compound & space group & theory & result \\
\hline
Y$_{2}$Zr$_{6}$SO & Fm$\bar{3}$m, No. 225 & r2SCAN meta-GGA & cell volume per atom 22.1 A^3/atom \\
Mg$_{3}$TaS$_{4}$ & Cmmm, No. 65 & LAK & mean density of states in a window of roughly ±0.2 eV centred on E$_{F}$ 0.366 states/eV per atom \\